When Ni1 Pt2 in Cmcm is calculated with r2SCAN, the electric field gradient Vzz at Ni is 5.03 ×10²¹ V/m², the asymmetry parameter η of the Ni EFG tensor is 0.59, the size of the Ni NMR quadrupolar coupling CQ is 19.7 MHz and the position of the highest-frequency peak in the nickel NQR spectrum is 10.4 MHz.